Task: estimate the GGA-PBEsol result for Cl at the coincidence interface of Cu(111) with N-terminated WC-type TaN(0001) (one solute atom per 0.66 nm², matched at 4:3 surface cells, rotated by 30°, TaN strained by -0.6% and -0.6%) (remark: the same calculation in r2SCAN missed its lab check; an idealized interface, with no sites tried inside the TaN; the fracture surfaces are metastable).
Answer: Rice-Wang change in the work of separation per solute atom (negative if embrittling) (solute on the TaN fracture surface) -4.79 eV

Task: estimate the GGA-PBEsol result for an interstitial N solute at the [001] Σ5 (310) symmetric tilt grain boundary in L1₂-structured Al3Sc (1.06 nm² per solute atom) (remark: not checked against measurements).
Answer: Rice-Wang change in the work of separation per solute atom (negative if embrittling) (solute at its most stable site on either fracture surface) -0.12 eV

Q: What does r²SCAN give for B at the coincidence interface of Ru(0001) with β-Si3N4(0001) (1 solute per 1.58 nm², 25:3 surface unit cell match, twist angle 30°, Si3N4 strain 2.6% and 2.6%) (remark: this method missed its lab check; an idealized interface, with no sites tried inside the Si3N4; includes a transfer of charge that parted faces wouldn't have)?
A: The Rice-Wang change in the work of separation per solute atom (negative if embrittling) (solute on the Si3N4 fracture surface) is 1.19 eV and the change in the work of separation per area (solute on the Si3N4 fracture surface) is 0.12 J/m².

Q: What does RPBE give for P at the Mo(110)/TiN(111) coincidence interface with N-terminated TiN (1 solute per 0.98 nm², 14:13 surface unit cell match, twist angle 0.8°, TiN strain 0.2% and -2.7%) (remark: the same calculation in r2SCAN missed its lab check; an idealized interface, with no sites tried inside the TiN; the fracture surfaces are metastable)?
A: The Rice-Wang change in the work of separation per solute atom (negative if embrittling) (solute on the Mo fracture surface) is -1.86 eV.

Q: What does r²SCAN give for tantalum solute at the Σ5 (310)[001] coincidence-site-lattice symmetric tilt boundary in bcc molybdenum (0.78 nm² per solute atom) (remark: only its sign was checked against measurements)?
A: The Rice-Wang change in the work of separation per solute atom (negative if embrittling) (solute at its most stable site on either fracture surface) is -0.02 eV and the change in the work of separation per area (solute at its most stable site on either fracture surface) is 0.00 J/m².

Task: estimate the GGA-PBEsol result for Al at the coincidence interface of Rh(111) with Al-terminated α-Al2O3(0001) (1 solute per 0.75 nm², 3:1 surface unit cell match, twist angle 30°, Al2O3 strain -2.2% and -2.2%) (remark: the same calculation in r2SCAN missed its lab check; an idealized interface, with no sites tried inside the Al2O3; the cell's two interfaces act on each other across the thin layer).
Answer: Rice-Wang change in the work of separation per solute atom (negative if embrittling) (solute on the Rh fracture surface) 0.09 eV

Q: What does GGA-PBEsol give for cobalt at the coincidence-lattice interface between the (0001) face of Ru and the (001) face of TiN (1 solute per 1.01 nm², 16:11 surface unit cell match, twist angle 4.3°, TiN strain 3.1% and -0.2%) (remark: the same calculation in r2SCAN missed its lab check; an idealized interface, with no sites tried inside the TiN)?
A: The Rice-Wang change in the work of separation per solute atom (negative if embrittling) (solute on the TiN fracture surface) is 3.62 eV.

Task: estimate the r²SCAN result for Si at the W Σ3 (112) symmetric tilt GB with [1-10] tilt axis (bcc) (0.74 nm² per solute atom) (remark: only its sign was checked against measurements).
Answer: Rice-Wang change in the work of separation per solute atom (negative if embrittling) (solute at its most stable site on either fracture surface) -1.79 eV and change in the work of separation per area (solute at its most stable site on either fracture surface) -0.39 J/m²

Q: What does RPBE give for interfacial Sn at coincident Cu(111)/Ru(0001) (0.72 nm² of interface per solute atom, supercell with 13:12 surface cells, rotation angle 16.1°, in-plane strains in Ru of -2.7% and -2.7%) (remark: the same calculation in r2SCAN missed its lab check; an idealized interface, with no sites tried inside the Ru; the conductor would break within itself first)?
A: The Rice-Wang change in the work of separation per solute atom (negative if embrittling) (solute on the Ru fracture surface) is -0.94 eV.

Q: What does RPBE give for Cl substituting for Ti at the (131) twin boundary in C54 TiSi2 (one solute atom per 0.73 nm², with a the shortest axis and c the longest) (remark: not checked against measurements; a lower, rearranged form isn't counted)?
A: The Rice-Wang change in the work of separation per solute atom (negative if embrittling) (solute at its most stable site on either fracture surface) is -4.43 eV.

Q: What does r²SCAN give for interstitial nitrogen at the coincidence-lattice interface between Si-terminated NiSi2(111) and Si-terminated 3C-SiC(111) (1 solute per 1.13 nm², 9:13 surface unit cell match, twist angle 13.9°, SiC strain 2.9% and 2.9%) (remark: this method missed its lab check; an idealized interface, with no sites tried inside the SiC; the conductor would break within itself first; includes a transfer of charge that parted faces wouldn't have)?
A: The Rice-Wang change in the work of separation per solute atom (negative if embrittling) (solute on the SiC fracture surface) is -0.57 eV and the change in the work of separation per area (solute on the SiC fracture surface) is -0.08 J/m².

Q: What does r²SCAN give for Al on the Ni site at the Σ11 (113)[1-10] symmetric tilt grain boundary in fluorite NiSi2 (0.72 nm² per solute atom) (remark: not checked against measurements)?
A: The Rice-Wang change in the work of separation per solute atom (negative if embrittling) (solute at its most stable site on either fracture surface) is -1.57 eV, the change in the work of separation per area (solute at its most stable site on either fracture surface) is -0.35 J/m² and the free-surface segregation energy from a substitutional site in bulk NiSi2 (negative if bound) (solute at its most stable site on either fracture surface) is -2.10 eV.

Q: What does GGA-PBEsol give for C at the coincidence interface of Mo(110) with β-Si3N4(0001) (one solute atom per 1.05 nm², matched at 15:2 surface cells, rotated by 19.5°, Si3N4 strained by 3.6% and 1.5%) (remark: the same calculation in r2SCAN missed its lab check; an idealized interface, with no sites tried inside the Si3N4; the fracture surfaces are metastable; includes a transfer of charge that parted faces wouldn't have)?
A: The Rice-Wang change in the work of separation per solute atom (negative if embrittling) (solute on the Si3N4 fracture surface) is 2.36 eV.

Task: estimate the RPBE result for B substituting for Si at the coincidence interface of Si-terminated NiSi2(111) with Ti-terminated TiN(111) (1 solute per 0.88 nm², 7:12 surface unit cell match, twist angle 10.9°, TiN strain -2.8% and -2.8%) (remark: the same calculation in r2SCAN missed its lab check; an idealized interface, with no sites tried inside the TiN; the conductor would break within itself first).
Answer: Rice-Wang change in the work of separation per solute atom (negative if embrittling) (solute on the NiSi2 fracture surface) 0.59 eV

Task: estimate the RPBE result for H at the symmetric [1-210] tilt grain boundary with (10-12) boundary plane in hcp Ru (0.69 nm² per solute atom) (remark: only its sign in r2SCAN was checked against measurements).
Answer: Rice-Wang change in the work of separation per solute atom (negative if embrittling) (solute at its most stable site on either fracture surface) -0.77 eV

Task: estimate the GGA-PBEsol result for interstitial F at the (114)[1-10] symmetric tilt grain boundary in C11b MoSi2 (one solute atom per 0.81 nm²) (remark: not checked against measurements; the fracture surfaces are metastable).
Answer: Rice-Wang change in the work of separation per solute atom (negative if embrittling) (solute left where the cleavage finds it) -2.74 eV

Task: estimate the RPBE result for P in place of Al at the NiAl(110) / TaN(0001) (WC-type, Ta-terminated) coincidence interface (1 solute per 1.51 nm², 13:20 surface unit cell match, twist angle 16.1°, TaN strain 1.5% and -0.6%) (remark: the same calculation in r2SCAN missed its lab check; an idealized interface, with no sites tried inside the TaN; the conductor would break within itself first).
Answer: Rice-Wang change in the work of separation per solute atom (negative if embrittling) (solute on the NiAl fracture surface) 0.46 eV

Q: What does RPBE give for Cl at the Σ13 symmetric tilt grain boundary of fcc Cu with boundary plane (510) and tilt axis [001] (0.98 nm² per solute atom) (remark: only its sign in r2SCAN was checked against measurements)?
A: The Rice-Wang change in the work of separation per solute atom (negative if embrittling) (solute at its most stable site on either fracture surface) is -2.59 eV.

Task: estimate the r²SCAN result for Al-substituting Cl at the [001] symmetric tilt Σ5 (310) grain boundary in CsCl-type RhAl (0.84 nm² per solute atom) (remark: not checked against measurements).
Answer: Rice-Wang change in the work of separation per solute atom (negative if embrittling) (solute at its most stable site on either fracture surface) -3.43 eV, change in the work of separation per area (solute at its most stable site on either fracture surface) -0.65 J/m² and free-surface segregation energy from a substitutional site in bulk RhAl (negative if bound) (solute at its most stable site on either fracture surface) -5.78 eV

Q: What does GGA-PBEsol give for interstitial fluorine at the commensurate Ru(0001)/NiAl(110) interface (0.93 nm² of interface per solute atom, supercell with 8:15 surface cells, rotation angle 30°, in-plane strains in Ru of -0.2% and -2.2%) (remark: the same calculation in r2SCAN missed its lab check; an idealized interface, with no sites tried inside the Ru; the conductor would break within itself first)?
A: The Rice-Wang change in the work of separation per solute atom (negative if embrittling) (solute on the NiAl fracture surface) is -2.93 eV.

Q: What does RPBE give for Ni in fcc Rh at the Σ = 11 symmetric tilt boundary, GB plane (113), rotation axis [1-10] (0.84 nm² per solute atom) (remark: only its sign in r2SCAN was checked against measurements)?
A: The Rice-Wang change in the work of separation per solute atom (negative if embrittling) (solute at its most stable site on either fracture surface) is -0.16 eV.

Q: What does RPBE give for tungsten atom replacing aluminum at the Σ3 [1-10](112) symmetric tilt grain boundary in IrAl of CsCl type (0.88 nm² per solute atom) (remark: not checked against measurements)?
A: The Rice-Wang change in the work of separation per solute atom (negative if embrittling) (solute left where the cleavage finds it) is 0.29 eV.

Q: What does GGA-PBEsol give for B_Si substitutional defect at the coincidence-site interface of tetragonal-phase WSi2(110) and N-terminated TiN(111) (1 solute per 0.71 nm², 4:9 surface unit cell match, twist angle 0.2°, TiN strain 1.2% and 0.4%) (remark: the same calculation in r2SCAN missed its lab check; an idealized interface, with no sites tried inside the TiN)?
A: The Rice-Wang change in the work of separation per solute atom (negative if embrittling) (solute on the WSi2 fracture surface) is 0.34 eV.

Task: estimate the GGA-PBEsol result for Si substituting for Ni at the coincidence interface of NiAl(110) with O-terminated α-quartz SiO2(0001) (one solute atom per 1.74 nm², matched at 15:8 surface cells, rotated by 30°, SiO2 strained by 2.9% and 0.8%) (remark: the same calculation in r2SCAN missed its lab check; an idealized interface, with no sites tried inside the SiO2; the partner has distorted; the conductor would break within itself first; the fracture surfaces are metastable; the bare oxygen-rich face may have a lower form).
Answer: Rice-Wang change in the work of separation per solute atom (negative if embrittling) (solute on the NiAl fracture surface) -0.14 eV

Task: estimate the r²SCAN result for Ge at the coincidence interface of Cu(111) with β-Si3N4(0001) (one solute atom per 0.50 nm², matched at 9:1 surface cells, rotated by 0°, Si3N4 strained by -0.3% and -0.3%) (remark: this method missed its lab check; an idealized interface, with no sites tried inside the Si3N4; the conductor would break within itself first; the fracture surfaces are metastable).
Answer: Rice-Wang change in the work of separation per solute atom (negative if embrittling) (solute on the Cu fracture surface) -0.66 eV and change in the work of separation per area (solute on the Cu fracture surface) -0.21 J/m²

Task: estimate the GGA-PBEsol result for tungsten atom replacing nickel at the Σ3 [1-10](111) symmetric tilt grain boundary in NiAl of CsCl type (0.57 nm² per solute atom) (remark: not checked against measurements).
Answer: Rice-Wang change in the work of separation per solute atom (negative if embrittling) (solute at its most stable site on either fracture surface) -0.20 eV

Task: estimate the RPBE result for interstitial N segregated to the (112)[1-10] STGB of C11b-structured WSi2 (0.82 nm² per solute atom) (remark: not checked against measurements).
Answer: Rice-Wang change in the work of separation per solute atom (negative if embrittling) (solute left where the cleavage finds it) -2.07 eV

Task: estimate the RPBE result for Al at the coincidence interface of Cu(111) with Ti(0001) (one solute atom per 0.66 nm², matched at 4:3 surface cells, rotated by 30°, Ti strained by -0.6% and -0.6%) (remark: the same calculation in r2SCAN missed its lab check; an idealized interface, with no sites tried inside the Ti; the conductor would break within itself first).
Answer: Rice-Wang change in the work of separation per solute atom (negative if embrittling) (solute on the Ti fracture surface) 0.84 eV

Q: What does r²SCAN give for B substituting for Si at the coincidence interface of B20 CoSi(001) with Ta-terminated WC-type TaN(0001) (1 solute per 1.54 nm², 8:21 surface unit cell match, twist angle 0°, TaN strain -0.5% and -1.5%) (remark: this method missed its lab check; an idealized interface, with no sites tried inside the TaN; the host has moments that may be an artifact; the interface was relaxed in a higher electronic state; the conductor would break within itself first)?
A: The Rice-Wang change in the work of separation per solute atom (negative if embrittling) (solute on the TaN fracture surface) is 2.12 eV and the change in the work of separation per area (solute on the TaN fracture surface) is 0.22 J/m².

Task: estimate the RPBE result for interstitial B at the coincidence interface of Al3Sc(111) with Ru(0001) (one solute atom per 0.87 nm², matched at 3:13 surface cells, rotated by 16.1°, Ru strained by 2.7% and 2.7%) (remark: the same calculation in r2SCAN missed its lab check; an idealized interface, with no sites tried inside the Ru; the conductor would break within itself first).
Answer: Rice-Wang change in the work of separation per solute atom (negative if embrittling) (solute on the Ru fracture surface) -0.42 eV

Q: What does GGA-PBEsol give for hydrogen at the coincidence-lattice interface between the (111) face of Ir and the (001) face of TiN (1 solute per 1.02 nm², 16:11 surface unit cell match, twist angle 4.3°, TiN strain 3.6% and 0.3%) (remark: the same calculation in r2SCAN missed its lab check; an idealized interface, with no sites tried inside the TiN)?
A: The Rice-Wang change in the work of separation per solute atom (negative if embrittling) (solute on the TiN fracture surface) is 0.38 eV.

Q: What does RPBE give for an H interstitial located at the Sigma 5 (310)[001] symmetric tilt boundary in fluorite CoSi2 (0.89 nm² per solute atom) (remark: not checked against measurements; the host has moments that may be an artifact; the fracture surfaces are metastable)?
A: The Rice-Wang change in the work of separation per solute atom (negative if embrittling) (solute left where the cleavage finds it) is -0.56 eV.